DFT results

At the HSE06 level, a Si dangling bond (backed by two C and one N) with added NH2 near the interface of nitrided SiO2 on 4H-SiC(11-20) (0.7 Å into the 4H-SiC from interface 1) (remark: one site in one model; shallow levels aren't counted; a lower structure may be missing; its depth differs with its charge) shows an equilibrium defect charge for any Fermi-level position in the band gap of 4H-SiC of 0.00 e.